1. Hf2PtSi2 (P4/mbm), neutral Pt-on-Hf antisite, 40-atom cell: DFT-r2SCAN D(E) averaged from about 0.4 eV below to about 0.4 eV above E$_{F}$ 0.338 states/eV per atom